| compound | symmetry | theory | result |
|---|---|---|---|
| hexagonal Al₂TiN₂ | No. 187 | r²SCAN | theoretical density 3.92 g/cm^3; decomposition energy (negative if stable) 340 meV/atom; cohesive energy E_c 5.45 eV atom⁻¹; D(E_F) 0.17 per eV per atom |
| orthorhombic CaAg₉Au₁₇ | No. 44 | r²SCAN | bulk modulus B 125 GPa |
| monoclinic KBiTeS | No. 14 | r2SCAN+rVV10 | modulus of rigidity (G) 17 GPa; Young modulus 43 GPa |
| rhombohedral Sc₄SeS₂ | No. 166 | r²SCAN | bulk modulus B 86 GPa |